First-principles data

[DFT (r2SCAN)] Rh3Zn5 in Cmmm: decomposition energy for Zn(s) release = 0.32 eV per Zn atom, relative mass loss Δm/m0 for the first Zn removal step = 10.3 %